Calculated properties

Calculations on Hf₂MoWO₁₀ (Cm, monoclinic) with PBEsol yield a mean distance from W to its 6 nearest neighbours of 1.920 Å and a mean distance from Mo to its 6 nearest neighbours of 1.917 Å.
Calculations on NbW₃S₄Se₄ (Cm, monoclinic) with PBE+D3(BJ) yield a mean distance from W to its 6 nearest neighbours of 2.483 Å and a mean distance from Nb to its 6 nearest neighbours of 2.488 Å.
With r²SCAN, we obtain for WVO4 (P21) a mean distance from W to its 6 nearest neighbours of 1.979 Å.
With r²SCAN, we obtain for Hf₂ZrTiWN₅ (Imm2, orthorhombic) a mean distance from W to its 6 nearest neighbours of 2.209 Å.
With LDA, we obtain for Nb₃WO₈ (C222, orthorhombic) a mean distance from W to its 6 nearest neighbours of 2.023 Å.
Calculations on HfNbW2O8 (Pmmm) with PBEsol yield a mean distance from W to its 6 nearest neighbours of 2.015 Å.
Calculations on MoW₃Se₂Te₆ (Pmm2, orthorhombic) with rev-vdW-DF2 yield a mean distance from W to its 6 nearest neighbours of 2.709 Å.